Calculated properties

| crystal | space group | system | functional | result |
|---|---|---|---|---|
| Sc5Pt4Zn | #123 | Co_Pt (next to 5 Pt, 8 Sc and 1 Zn), 1 out of 16 | GGA-PBEsol | electronic density of states near the Fermi level (within about 0.4 eV) 0.639 states/eV per atom; spin polarisation near the Fermi level -0.45 %; total magnetic moment per cell 0.295 Bohr magnetons; largest local spin magnetic moment μ_spin 0.387 Bohr magnetons |
| Pd2F5 | #2 | neutral V_Pd (site 2 of 2), F-rich limit, 28-atom supercell | SevenNet-l3i5 (machine-learned potential) | E_form -3.04 eV |